Task: estimate the r²SCAN+rVV10 result for cobalt on the ruthenium site (Co_Ru) (site 4 of 9) in Ru-Ir compound Ru₉Ir₅ (space group No. 156) (dopant: Co, 11.1%).
Answer: mean density of states in a window of roughly ±0.4 eV centred on EF 0.864 states/eV per atom, spin polarisation near the Fermi level -2.55 % and max. atomic spin moment ms 1.949 μB

Task: estimate the BEEF-vdW result for aluminum on the zinc site (Al_Zn) (next to 4 Te) in Zn₃STe₂ (space group No. 21) (site fraction 1/12) (remark: doubtful: it includes the strain energy of another functional's geometry).
Answer: substitution energy 0.8 eV

Task: estimate the r²SCAN+rVV10+SOC result for a sheet of Zr2Sn3Se10 (space group C2/m) (1 layer) (remark: doubtful: it includes the strain energy of another functional's geometry).
Answer: formation energy -0.8 eV/atom

Task: estimate the PBEsol result for Sr₂Ni₂As₂N (space group No. 12).
Answer: bulk modulus 68 GPa

Q: What does HSE06 give for calcium on the lanthanum site (Ca_La) in La₂NiAl₄Ge₂ (lanthanum nickel aluminum germanide) (space group No. 139) (site fraction 1/8)?
A: The substitution energy is 0.7 eV.

Task: estimate the r2SCAN result for iodine on the sulfur site (I_S) in Ag₂HgSnS₂Te₂ (space group No. 5) (site fraction 1/8).
Answer: lattice constant a 13.94 Å, cell length b 6.163 Å, lattice parameter c 6.166 Å, avg. dopant–NN distance (4 neighbors) 3.045 Å and per-atom volume change ΔV/V0 3.379 %

Task: estimate the r2SCAN result for HfZr5VSb2 (space group Amm2).
Answer: formation energy -0.5 eV/atom

Q: What does r2SCAN give for the (11-20) surface of UCu2P2 (space group P-3m1) (7.7 Å film) (remark: doubtful: it includes the strain energy of another functional's geometry)?
A: The specific surface energy is 1.4 J m⁻².

Q: What does r2SCAN give for a neutral Ga vacancy in IrPdCuGa (space group F-43m) (32-atom cell, from the pure elements)?
A: The defect formation energy is 3.5 eV.

Task: estimate the r2SCAN result for the (001) surface of In2S2Se (space group C2/c) (14.9 Å film).
Answer: computed direct band gap 1.192 eV

Q: What does HSE06 give for a neutral vacant niobium site (Va_Nb) (8-fold site) in Nb₃Ru₅B₂ (niobium ruthenium boride) (space group No. 127) (supercell size: 40 atoms, reference: pure elements) (remark: doubtful: it includes the strain energy of another functional's geometry)?
A: The defect formation energy is 4.1 eV.

Task: estimate the PBEsol result for AlGeO₃ (112̄0) (space group No. 162) (4.8 Å slab).
Answer: electron affinity 5.3 eV

Task: estimate the PBEsol result for a film, in (100) orientation, of Co-Pd-Ni compound Co₂Pd₂Ni₅ (thickness ≈ 10 Å, indices referred to the ordered cell, Mn substituted for the outermost Co).
Answer: work function 4.1 eV

Task: estimate the r2SCAN result for tantalum on the tungsten site (Ta_W) in W-Mo-Pd compound WMoPd₄ (space group No. 123) (site fraction 1/9).
Answer: mean density of states in a window of roughly ±0.4 eV centred on EF 0.713 states/eV per atom

Task: estimate the LDA result for a neutral vacant tin site (Va_Sn) (6-fold site) in Sn₃O₄ (tin oxide) (space group No. 55) (42-atom host supercell, Sn-rich regime) (remark: doubtful: it includes the strain energy of another functional's geometry).
Answer: defect formation energy 4.4 eV

Q: What does HSE06 give for hexagonal perovskite CsVCl₃ (remark: not the ground state)?
A: The formation energy is -2.0 eV/atom.